Within r²SCAN ΔSCF on r²SCAN+rVV10 geometries, a surface Ti atom (bonded to 5 N, and to N of the adsorbate; 0.1 Å below the adsorbate-free surface's top heavy atom) beside intact adsorbed N2 on bare TiN(100) (coverage 0.86 per nm²) (remark: its lab check passed, but had no case like this; its calibration, in a metal, may not carry over) is found to have an E_B(Ti 2p3/2) (E_F = 0, calibrated to one experimental line) of 454.67 eV.
A Fe interstitial defect in ordered Ga0.125Al0.875N (Cm, no. 8) (atomically ordered alloy) was studied in HSE06 hybrid DFT (remark: a lower state may be missing; this method missed its lab check on levels), where its ZPL for capture of a valence-band hole (initial charge state 0) equals 3.99 eV, its Franck–Condon shift for hole capture at charge 0 equals 1.15 eV, its E_em (radiative h⁺ capture, initial charge 0) equals 2.84 eV and its PL band width W(300 K) for hole capture by the 0 state equals 0.67 eV.